DFT results

GGA-PBEsol predicts that the band of the bend of OH bonded to Si (mixed with the Si-O stretch of OH bonded to Si; motion of the slab's own bonds; the 2nd highest in wavenumber of 3 such; one mode per cell) at the reacting site before the step Hf-O-H* + ZrCl4 → Hf-O-ZrCl3* + HCl (earlier: HfCl4 binds at O-H and loses Cl as HCl, then H2O replaces the grafted group's Cl with OH, releasing HCl (three times)) on α-cristobalite SiO2(101) with a single-silanol density of 4.9 nm⁻² (cell area 1.6 nm²) (remark: not checked against measurements; rough, from few k-points) has an infrared intensity (per cell, summed over both in-plane directions) of 88 km/mol.